Computed values

According to r²SCAN, interstitial N next to interstitial O in diamond cubic Si (space group Fd-3m) (charge +1, Cs symmetry, local vibrational mode: the 6th highest of 6) has a wave number within the harmonic approximation of 532 cm-1, a harmonic wavenumber after ¹⁴N → ¹⁵N isotopic substitution at the defect N atom of 532 cm-1 and a harmonic wavenumber after ¹⁶O → ¹⁸O isotopic substitution of the defect's oxygen of 525 cm-1.
According to r²SCAN, an oxygen vacancy next to hydrogen at an interstitial site in rutile SnO2 (charge +1, C2v symmetry, local vibrational mode: the 2nd highest of 3) (remark: the H fills the vacancy) has a wave number within the harmonic approximation of 866 cm-1.
At the r²SCAN+rVV10 level, the band of the antisymmetric N-H stretch of NH2 bonded to two Mo (one mode per cell) at the reacting site after the step NH3 → NH2* + H* (NH3 dissociates at a bond to H) on clean (110) surface of molybdenum (1.1 nm² per periodic cell) (remark: such values missed their lab check in r2SCAN+rVV10; the product may have lower forms) shows a wave number (harmonic) of 3497 cm-1, an anharmonic frequency (Morse estimate) of 3329 cm-1 and a harmonic band position after H → D exchange of 2577 cm-1.
At the PBEsol level, the band of the bend of NH bonded to two Si (the lower in wavenumber of 2 such; one mode per cell) at the reacting site after the step N-H* + SiMe2(NMe2)2 → N-SiMe(NMe2)2* + CH4 on β-Si3N4(0001) with surface densities of 6.0 nm⁻² for NH2 and 6.0 nm⁻² for NH (1.5 nm² per periodic cell) (remark: such values missed their lab check in r2SCAN+rVV10; the product may have lower forms) shows a wave number (harmonic) of 923 cm-1.
According to r²SCAN+rVV10, the band of the rock of CH3 bonded to C (the lower in wavenumber of 2 such; 2 modes per cell) at the reacting site after the step O-H* + Hf(MeCp)2Me(OMe) → O-Hf(MeCp)2(OMe)* + CH4 on α-cristobalite SiO2(101) surface with 4.9 single silanol groups per nm² (1.6 nm² per periodic cell) (remark: such values missed their lab check in r2SCAN+rVV10; the product may have lower forms) has an intensity-weighted centroid of the harmonic frequencies of 991 cm-1 and a harmonic band position after H → D exchange of 781 cm-1.
According to r²SCAN, a substitutional nitrogen impurity next to hydrogen at an interstitial site in Ge (at the measured lattice, charge 0, C3v symmetry, local vibrational mode: the 2nd highest of 4, a bend or wag of H across its bond to N, 2-fold degenerate) has a wave number within the harmonic approximation of 1080 cm-1, a vibrational wavenumber in the harmonic approximation using a cell with 64 sites and a single k point of 1071 cm-1, a harmonic frequency with the defect's H replaced by D of 778 cm-1 and a harmonic wavenumber after ¹⁴N → ¹⁵N isotopic substitution at the defect N atom of 1078 cm-1.
According to HSE06 at r²SCAN's lattice, C on P's site next to S on P's site in zinc-blende InP (space group F-43m) (charge 0, Cs symmetry, local vibrational mode: the 3rd highest of 3, mainly a stretch of In-C) has a vibrational wavenumber in the harmonic approximation using a cell with 64 sites and a single k point of 523 cm-1.
At the r²SCAN level, interstitial N in wurtzite ZnO (space group P63mc) (charge 0, Cs symmetry, local vibrational mode: the highest of 3, mainly a stretch of O-N) (remark: its lab check passed, but had no case like this) shows a wave number within the harmonic approximation of 1102 cm-1, a harmonic wavenumber after ¹⁴N → ¹⁵N isotopic substitution at the defect N atom of 1082 cm-1 and a harmonic wavenumber after ¹⁶O → ¹⁸O isotopic substitution of one oxygen atom 1.37 Å from the defect's nitrogen of 1074 cm-1.
At the ωB97X-D3(BJ) level, gaseous PFBr (name: bromofluorophosphorus) shows a harm. freq. (mode 1/3, ascending) of 240 cm-1, a harm. freq. (mode 2/3, ascending) of 452 cm-1 and a harm. freq. (mode 3/3, ascending) of 849 cm-1.
At the r²SCAN+rVV10 level, the band of the O-H stretch of weakly hydrogen-bonded OH bonded to Hf (one mode per cell) at the reacting site after the step Mo(CO)6 → Mo(CO)5* + CO on hydroxylated m-HfO2(-111) with 2.3 terminal and 2.3 bridging OH groups per nm² (1.3 nm² per periodic cell) (remark: such values missed their lab check in r2SCAN+rVV10; the product may have lower forms) shows a wave number (harmonic) of 3798 cm-1 and a harmonic band position after H → D exchange of 2764 cm-1.
At the HSE06 at r²SCAN's lattice level, a silicon vacancy next to hydrogen at an interstitial site in 4H-SiC (space group P63mc) (4H polytype, charge -1, C3v symmetry, local vibrational mode: the highest of 3, mainly a stretch of C-H) (remark: the ground state's spin is unsure) shows a wave number within the harmonic approximation of 3033 cm-1.
According to ωB97X-D3(BJ), gaseous NHBr2⁺ (doublet, cation of: dibromoamine) has a harm. freq. (mode 1/6, ascending) of 204 cm-1, a harm. freq. (mode 2/6, ascending) of 395 cm-1, a harm. freq. (mode 3/6, ascending) of 638 cm-1, a harm. freq. (mode 4/6, ascending) of 805 cm-1, a harm. freq. (mode 5/6, ascending) of 1329 cm-1 and a harm. freq. (mode 6/6, ascending) of 3512 cm-1.
According to HSE06 at r²SCAN's lattice, boron at the aluminum position next to hydrogen at an interstitial site in AlN (charge +1, Cs symmetry, local vibrational mode: the highest of 3, mainly a stretch of N-H) has a wave number within the harmonic approximation of 3602 cm-1.
According to PBEsol at r²SCAN's lattice, Al on In's site next to C on O's site in bixbyite In2O3 (space group Ia-3) (charge +2, C1 symmetry, local vibrational mode: the highest of 7) (remark: its lab check passed, but had no case like this; the structure may be metastable in r2SCAN) has a wave number within the harmonic approximation of 1371 cm-1.
According to ωB97X-D3(BJ), gaseous TeHBr⁻ (doublet, anion of: bromohydridotellurium) has a harm. freq. (mode 1/3, ascending) of 128 cm-1, a harm. freq. (mode 2/3, ascending) of 339 cm-1 and a harm. freq. (mode 3/3, ascending) of 2192 cm-1.
According to RPBE at r²SCAN's lattice, interstitial H in rhombohedral LaAlO3 (space group R-3c) (charge +1, C1 symmetry, local vibrational mode: the 2nd highest of 3, a bend or wag of H across its bond to O) has a wave number within the harmonic approximation of 1126 cm-1.
According to rev-vdW-DF2, the band of the O-H stretch of hydrogen-bonded OH bonded to two Al (one mode per cell) at the reacting site before the step O-H* + O-HfCl3* → (O)2HfCl2* + HCl (earlier: HfCl4 binds at O-H and loses Cl as HCl) on hydroxylated α-Al2O3(0001) surface with 15.3 bridging OH groups per nm² (1.4 nm² per periodic cell) (remark: such values missed their lab check in r2SCAN+rVV10) has a wave number (harmonic) of 3447 cm-1.
At the r²SCAN+rVV10 level, the band of the symmetric Ti-O stretch of O bonded to three Ti (mixed with the motion of the slab's own bonds; the 2nd highest in wavenumber of 3 such; 11 modes per cell) on TiN(111), with a full layer of O in the places of the next N (0.9 nm² cell) (remark: such values missed their lab check in r2SCAN+rVV10; an idealized termination) shows an intensity-weighted centroid of the harmonic frequencies of 547 cm-1.
According to r²SCAN+rVV10, the band of the Mo-Cl stretch of Cl bonded to Mo (mixed with the Ru-O stretch of O bonded to Mo and Ru; one mode per cell) at the reacting site after the step MoO2Cl2 → MoO2Cl* + Cl* on clean (0001) surface of ruthenium (1.0 nm² per periodic cell) (remark: such values missed their lab check in r2SCAN+rVV10; the product may have lower forms) has a wave number (harmonic) of 402 cm-1.
According to HSE06 at r²SCAN's lattice, Ge on Zr's site next to N on O's site in monoclinic ZrO2 (space group P21/c) (charge +3, at a 3-fold site of O, C1 symmetry, local vibrational mode: the only one) (remark: its lab check passed, but had no case like this) has a wave number within the harmonic approximation of 1059 cm-1.
According to rev-vdW-DF2, the band of the antisymmetric N-H stretch of NH2 bonded to Si (2 modes per cell) on amorphous Si2N2O surface terminated with 1.7 NH2, 3.4 OH and 3.4 NH groups per nm² (1.2 nm² per periodic cell) (remark: such values missed their lab check in r2SCAN+rVV10; one small patch, and a learned potential made the glass) has an intensity-weighted centroid of the harmonic frequencies of 3499 cm-1.
At the RPBE at r²SCAN's lattice level, a substitutional magnesium impurity next to hydrogen at an interstitial site in diamond (C) (charge +1, Cs but nearly C3v symmetry, local vibrational mode: the only one, mainly a stretch of C-H) (remark: rough, as the stretch pulls hard on its neighbours) shows a wave number within the harmonic approximation of 4096 cm-1.
At the rev-vdW-DF2 level, the band of the Ga-H stretch of GaH bonded to three N (one mode per cell) at the reacting site before the step H* + H* → H2(g) (at two bonded surface atoms (Ga-H and N-H)) on otherwise clean GaN(10-10) (1.3 nm² per periodic cell) shows a wave number (harmonic) of 1929 cm-1.
According to HSE06 at r²SCAN's lattice, B on Ga's site next to interstitial H in zinc-blende GaAs (space group F-43m) (charge 0, C3v symmetry, local vibrational mode: the highest of 4, mainly a stretch of B-H) has a vibrational wavenumber in the harmonic approximation using a cell with 64 sites and a single k point of 2082 cm-1.
At the r²SCAN+rVV10 level, the band of the bend of GeH bonded to two Ge and Si (2 modes per cell) at the reacting site before the step Si-H* + Hf(NMe2)4 → Si-Hf(NMe2)3* + HNMe2 on H-passivated Si0.5Ge0.5(100)-2×1 surface with one H atom per dimer atom (1.2 nm² per periodic cell) (remark: one random arrangement of the alloy) shows an intensity-weighted centroid of the harmonic frequencies of 556 cm-1 and a harmonic band position after H → D exchange of 398 cm-1.